Computed values

compound	space group	case	measured	theory	work function [eV]
LaYIrGa	-	(010) film, about 10 Å thick (on the ordered crystal's own axes), with Al for the outermost Ga	-	r²SCAN	3.0
zirconium(IV) fluoride	-	neutral vacant fluorine site (Va_F) in a sheet, 40-atom cell	-	PBEsol	3.8
tetragonal Sr₂Ca (110) surface	No. 139	8.7 Å film	-	HSE12	2.6
RhPt3	Pm-3m	(111) surface, 9.0 Å film	-	r²SCAN	5.6
orthorhombic Sr₃Mg₂Au₃Sn (110) surface	No. 38	8.2 Å film	-	r²SCAN+D3(BJ)+SOC	2.9
Sc3Au2Ga4	C2/m	(001) surface, 21.9 Å film	-	PBEsol	4.1
Ni2Si	Pmmn	(010) surface, 5.6 Å film	Ni2Si (Pnma): work function 4.94 eV	r²SCAN+rVV10	5.1
CaAuAgIn	F-43m	(110) surface, 9.8 Å film	-	optB88-vdW	3.5